First-principles data

oxygen vacancy with incorporated sulfur near the interface between amorphous SiO₂ and the amorphous InGaZnO₄ beneath it, 1.3 Å into the amorphous InGaZnO4 from interface 1
functional: r2SCAN meta-GGA
remark: one site in one model; a metastable level in HSE06; the glass itself may hold the carrier; includes a wider rearrangement of the stack; an unsure charge correction; the same calculation in HSE06 missed its lab check
thermodynamic charge-state transition energy (+4/+3) measured from the valence band top of amorphous InGaZnO₄: 1.30 eV

the aqueous cleavage of the Si-Ge bond of SiH2-Ge on an edge of a ten-atom cage cut from silicon and capped with H, as on a (100) face, with Si elsewhere (a cluster model of SiGe) by HF2⁻, 3 further explicit waters, etchant at 1 mol/L, associative path
functional: LC-ωPBE-D3(BJ)/SMD//B3LYP-D4
remark: this method missed its lab check; the change with temperature is unreliable; rough, as its top isn't a saddle; ωB97M-V's barriers for Ge and SiGe are far above those from measured etch rates
log₁₀(k_TST/s⁻¹) per bond (80 °C, [etchant] = 1 M): -3.6

six-coordinate site of α-AlF₃(01-12), reaction Al(TMEDA)* + 3 F* → Al vacancy + AlF3(TMEDA)(g) (TMEDA = tetramethylethylenediamine) at a top Al atom (originally bonded to 6 F), 1.92 nm² cell
functional: ωB97M-V//r²SCAN+rVV10
remark: not checked against measurements
desorption energy of the volatile etch product: 6.30 eV

amorphous indium gallium oxide with an atomic In:Ga ratio of 3:1, O atom (neighbours In at 2.05 Å (which has 5 O), In at 2.08 Å (5 O), In at 2.12 Å (6 O)), defect-free, quenched sample 5
functional: HSE06 ΔSCF on r²SCAN geometries
remark: not checked against measurements; a learned potential made the glass
O 1s chemical shift in binding energy, referenced to the average of all O sites in the defect-free film: -0.27 eV

N_O near the a-HfO₂/a-InGa₃Zn₂O₈ interface, 1.1 Å into the amorphous HfO2 from interface 1, at a site bonded to 3 Hf
functional: HSE06 hybrid DFT
remark: one site in one model; a metastable level; includes a wider rearrangement of the stack; not converged with the cell's size; this method missed its lab check
thermodynamic charge-state transition energy (+3/+2) measured from the valence band top of amorphous HfO₂: 2.23 eV
EC − Et (+3/+2, a-HfO₂): 3.33 eV
thermodynamic charge-state transition energy (+2/+1) measured from the valence band top of amorphous InGa₃Zn₂O₈: 2.41 eV
EC − Et (+2/+1, a-InGa₃Zn₂O₈): 0.45 eV
thermodynamic charge-state transition energy (+2/+1) measured from the valence band top of amorphous HfO₂: 1.85 eV
EC − Et (+2/+1, a-HfO₂): 3.70 eV

amorphous indium gallium oxide with an atomic In:Ga ratio of 2:1, O atom (bonded to 4 In; 3.71 Å from the defect) at an O vacancy holding one H (charge +1; as H on metal; the missing O was bonded to 2 In and 1 Ga; nearest metals Ga at 1.9 Å, In at 2.1 Å, In at 2.2 Å, In at 3.4 Å and In at 3.6 Å)
functional: r2SCAN meta-GGA
remark: not checked against measurements; a learned potential made the glass; without the cell's charged background, about 0.2 eV higher per unit of positive charge; with the core hole its sign may differ
initial-state contribution to the O 1s binding energy shift from the average over O atoms in the defect-free film: 0.02 eV
initial-state O 1s core-level binding energy shift relative to the same atom in the defect-free structure: 0.00 eV

MgO(100) at zero adsorbate coverage, top Mg atom (originally bonded to 5 O) carrying 2 Cl and 2 CH3CN (the surface has 2 H on its O atoms), 1.41 nm² cell
functional: r²SCAN+rVV10
remark: a state may be metastable
Bader charge of the Mg atom: 1.74 e
Q_Bader(ligands, total): -1.84 e
outward displacement of the Mg atom: 2.22 Å
smallest bond length linking the magnesium atom to the surface: 1.97 Å
number of bonds still linking the Mg atom to the surface: 1

bare monoclinic ZrO2(-111), ligand transfer O* + BF3 → O-BF2* + F*, which hands F to a top Zr atom (originally bonded to 6 O), 1.33 nm² cell
functional: rev-vdW-DF2//r²SCAN+rVV10
remark: not checked against measurements; the ligand ends on another atom
product energy with respect to the separated reactants: -1.89 eV
reaction energy from the separated reactants to the product, at the best site found: -1.95 eV

elementary step SiFI₃* → SiFI₂* + I* on the Si-terminated (210) surface of HfSi (cell with b < c < a)
functional: RPBE//rev-vdW-DF2
remark: not checked against measurements; an adsorbate has partly split
ΔEr (each adsorbed species calculated separately): -0.81 eV

the aqueous cleavage of the Mo-O bond of MoO2(OH)-OMoO2OH (a cluster model of MoO3) by HF2⁻, no further explicit waters, etchant at 1 mol/L, a path on which the metal first binds the new group
functional: LC-ωPBE-D3(BJ)/SMD//B3LYP-D4
remark: this method missed its lab check; includes the metal's uptake of water; the metal may hold too few waters; with so few waters the separated reactants lie too high, so the etchant seems too reactive; forms with a further bridge, which can be much lower, were left out
free energy of the pre-reaction complex with respect to the isolated reactants at 25 °C: -16.7 kJ/mol
G_rel of the 1st TS (forming Mo–F bond, 25 °C, zero at separated reactants): -1.6 kJ/mol
Gibbs free energy of the intermediate (bond intact, new non-water ligand on the metal) relative to the separated reactants at 25 °C: -18.8 kJ/mol
Gibbs energy of the second transition state relative to the separated reactants (Mo-F forms, Mo-O breaks and H transfer, 25 °C): -7.9 kJ/mol
ΔGPC relative to isolated reactants (T = 25 °C): -26.3 kJ/mol

disilicon dinitride oxide [Cmc2₁], N antisite on the O site paired with a substitutional B impurity at the Si site, charge -1, spin 1/2, about C1 symmetry, nucleus: N with 1 B at 1.51 Å and 1 Si at 1.69 Å, part of the defect and with the most spin
functional: HSE06 hybrid DFT
nitrogen-14 hyperfine interaction tensor eigenvalue closest to zero: -9.49 MHz
¹⁴N principal hyperfine coupling constant (middle by magnitude): -11.0 MHz
largest-magnitude principal value of the ¹⁴N hyperfine tensor: 106 MHz
core polarisation term of the ¹⁴N isotropic HFCC: -38.5 MHz

a shorted capacitor of tetragonal (P4mm) BaTiO3 (001) between Rh-ended RhAl(001) electrodes, 17 cation planes thick, ending in BaO, CsCl-type RhAl strained to fit the film, abrupt single-domain model
functional: self-consistent HSE06 on r²SCAN+rVV10 geometries
remark: the same calculation in HSE06 missed its lab check; the electrode is strained by up to 5.7%; a hybrid is unreliable in the metal
n-type Schottky barrier with polarisation pointing away from the interface: 0.97 eV
n-type SBH (polarization into the interface): 0.91 eV
Φp (P pointing away from the interface): 2.36 eV
Φp (P pointing toward the interface): 2.42 eV

BAs (space group F-43m) doped with Cd to 1.1×10²¹ cm⁻³ (3.12% substitution of B), periodic array of neutral dopants, at the undoped r2SCAN lattice, no spin-orbit coupling
functional: HSE06 on r²SCAN geometries
remark: not checked against measurements; its carriers are neither clearly free nor bound
energy shift of the bottom of the conduction band on doping, with the cores of the host atoms lined up: 0.059 eV
unfolded spectral weight of the conduction band minimum: 94 %
percentage contribution of cadmium to the conduction band minimum (CBM): 1.9 %

HfZrO4 [Pc], Mg on Hf's site next to W on Hf's site, polar orthorhombic phase, Hf and Zr in alternate (001) planes, charge -1, spin 1/2, about C1 symmetry, nucleus: O with 2 Zr at 2.13 to 2.22 Å, 1 W at 2.15 Å and 1 Mg at 2.16 Å, 2.15 Å from the atom with the most spin
functional: HSE06 hybrid DFT
oxygen-17 hyperfine interaction tensor eigenvalue closest to zero: 2.71 MHz
intermediate-magnitude principal value of the ¹⁷O hyperfine tensor: 4.36 MHz
¹⁷O A-tensor eigenvalue of largest magnitude: -9.63 MHz
core spin-polarisation contribution to A_iso(¹⁷O): 2.17 MHz

gas-phase reaction HfI3 → HfI2 + I
functional: PBE0-D3(BJ)
remark: not checked against measurements
reaction enthalpy ΔrH at T = 298 K: 358.7 kJ/mol

amorphous SiO2 with 4.1 OH per nm², reaction O-H* + O-As(NMe2)2* → (O)2As(NMe2)* + HNMe2 (later ligand exchange; following O-H* + As(NMe2)3 → O-As(NMe2)2* + HNMe2; the grafted As is bonded to one O of the surface), 1.45 nm² cell
functional: HSE06-D3(BJ)//r²SCAN+rVV10 with a ωB97M-V cluster correction
remark: r2SCAN+rVV10 missed its lab check on barriers; a lower path may exist; one patch of a glass that a learned potential made; the saddle covers only part of the step
Ea: 1.00 eV
activation barrier for the reverse reaction, starting from the adsorbed products: 0.74 eV

the reaction NiCp(NO)* → Ni(NO)* + (Cp)* on Ni/Si-terminated NiSi(010) (axes b < a < c)
functional: r²SCAN+rVV10//rev-vdW-DF2
remark: this method puts whole depositions too far uphill
ΔEr (each adsorbed species calculated separately): -0.68 eV

the reaction Ir(hfac)(CO)2* → Ir(CF3C(O)CC(CF3)O)(CO)2* + H* on Ir(111) precovered with 5.6 CO per nm², 1.61 nm² cell, hfac: hexafluoroacetylacetonate
functional: RPBE//rev-vdW-DF2
remark: the reactant is unbound in this method, so this means little
activation energy (Ea) relative to the adsorbed reactant state: 0.74 eV

monoclinic hafnium oxide, substitutional W impurity at the Hf site paired with a substitutional La impurity at the Hf site, charge 0, spin 1/2, about C1 symmetry
functional: PBEsol on HSE06 geometries
net unpaired spin on all hafnium atoms combined: 0.06 electrons
net unpaired spin on all lanthanum atoms combined: 0.00 electrons
net unpaired spin on all oxygen atoms combined: 0.27 electrons
net unpaired spin on all tungsten atoms combined: 0.66 electrons

ordered In₀.₇₅Al₀.₂₅As [P-43m], Pt in an interstitial position, an ordered alloy, in the growth that favours it most, with chemical potentials relative to the elements of -1.24 eV for Pt
functional: r²SCAN+rVV10 with HSE06 band edges
remark: a lower state may be missing; not checked against measurements
ΔEf(q = +2) with the Fermi energy at the VBM: 2.31 eV
ΔEf(q = +1) with the Fermi energy at the VBM: 2.28 eV
ΔEf(q = 0) with the Fermi energy at the VBM: 2.59 eV
ΔHf (EF = E_VBM + Eg/2): 2.59 eV

iridium oxide [P4₂/mnm], substitutional In impurity at the O site
functional: PBEsol on r²SCAN geometries
remark: not checked against measurements
solution energy of In relative to bulk In and O₂: 6.29 eV

Al₇BN₈ [Cm], substitutional Pt impurity at the B site, an ordered alloy
functional: HSE06 hybrid DFT
highest stable charge state: 2 e
lower limit of the stable charge states: -3 e

GeSe₂ in the amorphous state, one CO2 molecule, at one cell's bottleneck, centred 1.75 Å from the nearest atom of the undisturbed glass, closest contact C to Se 2.99 Å
functional: r²SCAN+rVV10
remark: a learned potential made the glass; counted from a lower form of the glass
jump length across the barrier: 2.3 Å
maximum host-atom displacement between the endpoints of the migration step: 1.2 Å
saddle-point energy of that single hop relative to its higher-energy endpoint (lower-precision settings): 0.03 eV
single-hop migration barrier from the deeper site (coarser settings): 0.33 eV

amorphous InGaZnO_x (In/Ga/Zn molar ratio 1/1/2), O atom (bonded to 1 Ga and 2 Zn; 2.89 Å from the defect) at an O vacancy (charge +2; the missing O was bonded to 2 Ga and 1 Zn; nearest metals Zn at 2.6 Å, Ga at 2.9 Å, Ga at 3.0 Å, Zn at 3.1 Å and Zn at 3.2 Å)
functional: r2SCAN meta-GGA
remark: not checked against measurements; a learned potential made the glass; includes a lasting rearrangement of the glass; without the cell's charged background, about 0.2 eV higher per unit of positive charge; with the core hole its sign may differ
initial-state contribution to the O 1s binding energy shift from the average over O atoms in the defect-free film: 0.02 eV
initial-state O 1s core-level binding energy shift relative to the same atom in the defect-free structure: 0.17 eV

reaction ZrCp2Cl2* + Al(CH3)3* → ZrCp2Cl* + Al(CH3)3Cl* on Al-terminated D023-ZrAl3(110)
functional: r²SCAN+rVV10//rev-vdW-DF2
remark: the same calculation in rev-vdW-DF2 missed its lab check; the path may rise further; only an estimate, as no saddle converged
activation energy relative to the separately adsorbed reactants: 0.83 eV

fluorinated bixbyite Y₂O₃(111) surface with 3.1 bridging F/nm², etch step *YF2 + *O + HF(g) + HF(g) → *YF2-F + *O-H + HF(g) (HF splitting its H-F bond over YF2 and O, with a second HF as the proton's relay), 1.94 nm² cell
functional: HSE06-D3(BJ)//r²SCAN+rVV10
remark: not checked against measurements; a barrierless path may exist; a higher saddle may lie on the way; no saddle was found
Ea from the start of the path: 1.15 eV

aqueous cleavage of the Si-O bond of Si(OSiH3)2(CH3)-OSiH3 (a cluster model of a low-k organosilicate) by water (helped by acetic acid), 3 further explicit waters, etchant at 1 mol/L, associative path
functional: PBE0-D3(BJ)/SMD//B3LYP-D4
remark: this method missed its lab check
Gibbs energy of activation at 25 °C taken as the largest increase from the reactants or any preceding minimum: 91.1 kJ/mol
log₁₀(k_TST/s⁻¹) per bond (25 °C, [etchant] = 1 M): -3.2

Ge-doped rock-salt MgO (1 Ge replacing Mg, 1 Mg vacancy, 16 formula units), lowest arrangement found, stress-free, space group I4/mmm, pseudocubic axes a ≤ b ≤ c
functional: DFT (PBEsol)
remark: not checked against measurements
a: 4.205 Å
lattice constant b: 4.205 Å
c-axis lattice constant: 4.210 Å
V per formula unit: 18.61 Å3

N_O near the a-Al₂O₃/a-InGaZnO₄ interface, 0.4 Å into the amorphous Al2O3 from interface 2, at a site bonded to 2 Al + 2 In
functional: HISS
remark: one site in one model; shallow levels aren't counted; includes a wider rearrangement of the stack; a more oxidized form may be more stable
equilibrium trap charge state with EF at Ev of a-InGaZnO₄: 5 e
equilibrium charge state at EF = EC in a-InGaZnO₄: -1 e

antipolar orthorhombic Pbca ZrO₂ with a beryllium cation fraction of 3.12% and a compensating oxygen-vacancy concentration of 1.56% of O sites, clamped to the polar phase's (111) plane at +2% biaxial strain, in its own lowest orientation, one quasi-random Zr31BeO63 cell
functional: r²SCAN+rVV10
cell volume normalised by the number of cation sites: 34.66 Å3
average in-plane normal stress, (σ1 + σ2)/2, tension positive: 8.1 GPa

amorphous InGaZnO_x (In/Ga/Zn molar ratio 10/1/1), O atom (neighbours In at 2.12 Å (which has 5 O), Ga at 2.12 Å (5 O), In at 2.24 Å (5 O), In at 2.29 Å (6 O); 2.77 Å from the defect) at interstitial H (charge -1; as H on metal; nearest metals In at 1.8 Å, In at 2.6 Å, In at 2.9 Å, In at 3.0 Å and In at 3.1 Å)
functional: r2SCAN meta-GGA
remark: not checked against measurements; a learned potential made the glass; the structure isn't a minimum in HSE06; usually not the lowest form at this charge; without the cell's charged background, about 0.2 eV higher per unit of positive charge; with the core hole its sign may differ
initial-state contribution to the O 1s binding energy shift from the average over O atoms in the defect-free film: 0.44 eV
initial-state O 1s core-level binding energy shift relative to the same atom in the defect-free structure: 0.60 eV

a 2-atom Pd cluster on bare C54-TiSi2(001), lowest form found, including any reaction with the surface
functional: r²SCAN+rVV10
remark: this method missed its lab check; may include a change of the surface itself; it reacts with the surface, and a lower structure may well be missing; this method wrongly makes the bulk metal magnetic; the thin slab distorts; the surface is metastable, as it has a lower form
E/atom above the bulk metal: -0.80 eV